{"compound": "amorphous InGaZnO4 with a low mass density of 4.75 g cm⁻³", "system": "O atom (neighbours Ga at 1.83 Å (which has 3 O), Ga at 1.85 Å (4 O), In at 2.46 Å (5 O); 2.86 Å from the defect) at an O vacancy (charge +1; the missing O was bonded to 2 In, 1 Ga and 1 Zn; nearest metals Ga at 2.1 Å, In at 2.1 Å, Zn at 2.6 Å, In at 2.6 Å and Zn at 3.5 Å)", "method": "DFT (r2SCAN)", "remark": "not checked against measurements; a learned potential made the glass; this form is never the stable one in HSE06", "¹⁷O isotropic hfcc [MHz]": -64.1, "¹⁷O hyperfine principal value (smallest in magnitude) [MHz]": -47.5, "¹⁷O hyperfine coupling A_yy (intermediate-magnitude principal value) [MHz]": -47.9, "largest-magnitude principal component of the oxygen-17 hyperfine interaction [MHz]": -96.8}